Compound; System; Method; Remark; Result
SiIOC(CH3)(CHC(CH3)(O))/NiSi2(111) (Si-terminated); -; rev-vdW-DF2; -; "shortest O–Si bond length between adsorbate and surface 1.70 Å; shortest C–Si bond length between adsorbate and surface 2.02 Å; shortest Si–Ni bond length between adsorbate and surface 2.37 Å; shortest adsorbate-surface Si-Si bond length 2.39 Å; max. C-C bond length (adsorbate) 1.53 Å; largest C-O bond length inside the adsorbate 1.45 Å"
OH adsorbed on the clean NiSi(010) surface, indexed in the Pnma setting with b shortest; molecular adsorption, coverage 0.89 nm⁻²; vdW-DF2; "the thin slab distorts; the surface is metastable, as it has a lower form"; shortest bond from adsorbate O to surface Si 1.68 Å
adsorbed O atom on the Si-terminated IrSi(011) surface (axes b < a < c); -; rev-vdW-DF2; -; "shortest O–Si bond length between adsorbate and surface 1.61 Å; shortest O–Ir bond length between adsorbate and surface 2.27 Å"
CH3O adsorbed on Ni-terminated δ-Ni2Si(100) (axes b < a < c); -; rev-vdW-DF2; -; "shortest O–Si bond length between adsorbate and surface 1.74 Å; shortest O–Ni bond length between adsorbate and surface 2.03 Å; r(C–H) within the adsorbate 1.10 Å; r(C–O) within the adsorbate 1.44 Å"